Computed values

## the reaction Ir(C2H4)2(acac)* + O* → Ir(C2H4)2* + CH3C(O)2CHC(CH3)O* on Ir(211) precovered with 7.7 O per nm², 1.82 nm² cell, acac: acetylacetonate
optB88-vdW//rev-vdW-DF2 results
remark: the same calculation in rev-vdW-DF2 missed its lab check on clean surfaces' barriers; the barrier may be too high, as the path starts above the reactants' lowest state; the path may rise further; only an estimate, as no saddle converged
reaction barrier referenced to the separately adsorbed reactants: 2.77 eV

## reaction N2H4* + Cl* → NH2NH* + HCl* on Rh(211) precovered with 5.6 Cl per nm², 1.07 nm² surface supercell
r²SCAN+rVV10//rev-vdW-DF2 results
remark: the same calculation in rev-vdW-DF2 missed its lab check on clean surfaces' barriers; the slab's lower magnetic state isn't used
reaction barrier referenced to the separately adsorbed reactants: 1.67 eV
reverse activation barrier from the separately adsorbed products: 0.88 eV
coverage-induced shift of the transition-state energy from its clean-surface value, both relative to the gas phase: 0.70 eV